* a-In-Ga-O (cation ratio In:Ga = 3:1), In atom (bonded to 6 O at 2.09 to 2.39 Å) (the higher in coupling of 2 such), defect-free, quenched sample 2: r2SCAN with semicore states (remark: such values missed their lab check, which had only other elements; a learned potential made the glass) C_Q(¹¹⁵In) 186 MHz
* one Ru atom on free-standing pristine monolayer InSe: RPBE on r2SCAN+rVV10 geometries (remark: the same calculation in r2SCAN+rVV10 missed its lab check; may not be converged) relative energy of the permeation transition state (reference: isolated atom) -1.19 eV
* bare Mo(110), O atom (in C10H14CuO4; bonded to C, and to Mo of the surface) of the adsorbed product of the step Cu(acac)2 → Cu(acac)* + acac*, coverage 0.89 per nm²: r2SCAN+rVV10 (remark: the product may have lower forms) d_O-C 1.37 Å, adsorbate–surface O–Mo bond length 2.00 Å, z − z(top heavy atom of the adsorbate-free surface) 2.1 Å
* WCl4(NCO) + Cl⁻ channel of DEA to gaseous WCl5(NCO): r2SCAN-D4//ωB97X-D3(BJ) (remark: not checked against measurements) thermodynamic energy threshold E_thr at 0 K -0.98 eV
* bare wurtzite ZnO(10-10), C atom (in C9H24HfN3; bonded to 3 H and C; one of 3 alike) of the adsorbed product of the step Hf(NEtMe)4 → Hf(NEtMe)3* + NEtMe*, coverage 0.75 per nm²: PBEsol ΔSCF on r2SCAN+rVV10 geometries (remark: its lab check passed, but had no case like this; the product may have lower forms) C 1s XPS binding energy referred to the vacuum level of the surface before adsorption and calibrated to a single measured peak 290.06 eV
* o-ZrO2:Ge (Pca2₁, 6.25% of cations) with the dopants filling successive neighbouring cation planes stacked along [010], stress-free, Zr30Ge2O64 cell, uniform polarization reversal with oxygen crossing the cation planes, through Pbcm: HSE06 on r2SCAN+rVV10 geometries (remark: not checked against measurements) polarisation switching barrier 221.0 meV per formula unit
* hydroxylated (0001) surface of α-Al2O3 with a bridging OH density of 15.3 nm⁻², reaction O-H* + Hf(NEt2)4 → O-Hf(NEt2)3* + HNEt2 (first ligand exchange), 1.37 nm² cell: r2SCAN+rVV10 (remark: this method missed its lab check on barriers; a higher saddle may lie on the way; includes a rearrangement after desorption) overall kinetic barrier for reaction and desorption (largest cumulative climb between any state and a later one) 0.71 eV
* tantalum disilicide (TaSi2) (P6_222), Na_Ta center: RPBE on r2SCAN geometries (remark: not checked against measurements) Na impurity formation energy, referenced to bulk Na and bulk Ta 3.78 eV
* BaZrO3 crystallized in a perovskite lattice, (001) film at +3% biaxial strain, space group Ima2, pseudocubic axes a ≤ b: r2SCAN+rVV10 (remark: not checked against measurements; functionals disagree on how polar it is; the cell is polar, so this may be a frozen ferroelectric's response; its symmetry isn't settled) ionic polarization calculated from formal charges 1.9 μC/cm²
* GaN (wurtzite), Sc content 33.3% of cation sites, (0001) film at +2% biaxial strain, one quasi-random Ga32Sc16N48 cell: r2SCAN+rVV10 average Z*_Born(Ga) for directions perpendicular to c 2.74 e, mean BEC of Ga along c 2.83 e, average Z*_Born(Sc) for directions perpendicular to c 3.02 e, mean BEC of Sc along c 3.40 e, average Z*_Born(N) for directions perpendicular to c -2.83 e, mean BEC of N along c -3.02 e
* borophosphosilicate glass with three B and two P to 14 Si (modelled as Si28B6P4O75), reaction P-O + NH3 → P-NH2 + H-O of one molecule with one P-O bond, at one 1.56 Å bond picked as typical, with the attacked P bonded to 4 O, and the leaving O to 1 P and 1 Si at an angle of 151° to the bond: rev-vdW-DF2 on r2SCAN+rVV10 geometries (remark: the same calculation in r2SCAN+rVV10 missed its lab check on reaction energies; the glass is a bond-switching model) ΔEr with respect to the isolated gas molecule and the empty glass host (exothermic if < 0) 0.08 eV
* free pair of neutral fluorine and osmium atoms, lowest electronic state found, head-on collision, by centre-of-mass energy: scalar-relativistic ωB97M-V (remark: not checked against measurements; lacks spin-orbit coupling, which matters here) turning-point distance for a collision energy of 1 eV 1.435 Å, turning-point distance for a collision energy of 3 eV 1.388 Å, turning-point distance for a collision energy of 10 eV 1.277 Å, turning-point distance for a collision energy of 30 eV 1.116 Å, turning-point distance for a collision energy of 100 eV 0.897 Å
* a-InGaZnO4 (cooled at 3 K/ps) with interstitial H, 168-atom sample no. 1: HSE06 (relaxed in HSE06) (remark: a learned potential made the glass; not checked against measurements; the RPA puts such levels lower in energy) +1/-1 charge-state transition level measured downward from the CBM (each charge at its preferred site, non-hydride configurations excluded at -1) -0.89 eV, EC − ε(+1/-1) with each charge state at its lowest-energy site -0.62 eV
* methylated amorphous SiO2 (a model of SiOCH), with 2.8 Si-CH3 and 1.4 OH per nm², carrying the product of O-H* + Ru(dmbd)(CO)3 → O-Ru(CO)3(dmbd·H)*, reaction Ru(CO)3(dmbd·H)* + H2 → RuH(CO)3(dmbd·H)* + H* (with that H on an atom that held the fragment), 1.45 nm² cell, gas at 10 Pa: transition-state theory on optB88-vdW//r2SCAN+rVV10 (remark: not checked against measurements; one patch of a glass that a learned potential made; the product can fall back, so it assumes a further step that takes 1 s; the slab may have a lower form; with estimated vibrations) log10(net TOF / s⁻¹) at 150 °C, without competing reactions -16.8, log10(net TOF / s⁻¹) at 250 °C, without competing reactions -15.5, log10(net TOF / s⁻¹) at 350 °C, without competing reactions -14.7, log10(net TOF / s⁻¹) at 450 °C, without competing reactions -14.1
* nickel monoaluminide (NiAl) (Pm-3m), freestanding [110]-oriented nanowire, 1.15 nm in diameter,, 36 atoms per repeat, as Al18Ni18: PBEsol on rescaled r2SCAN geometries (remark: functionals differ widely on its moments; its moments gain little, and may vanish with more k-points) maximum atomic magnetic moment 0.00 Bohr magnetons
* amorphous In-Ga-Zn oxide (In:Ga:Zn = 10:1:1), O atom (neighbours In at 2.05 Å (which has 3 O), In at 2.07 Å (5 O), In at 2.08 Å (5 O); 2.78 Å from the defect) at an O vacancy (charge +1; the missing O was bonded to 3 In; nearest metals In at 1.7 Å, In at 2.2 Å, In at 2.3 Å, In at 3.2 Å and In at 3.6 Å): r²SCAN (remark: not checked against measurements; a learned potential made the glass; this form is never the stable one in HSE06) isotropic hyperfine interaction constant of the ¹⁷O nucleus -37.5 MHz, smallest-magnitude principal component of the oxygen-17 hyperfine interaction -26.2 MHz, intermediate-magnitude principal component of the oxygen-17 hyperfine interaction -26.4 MHz, ¹⁷O HFC tensor principal value of greatest magnitude -60.0 MHz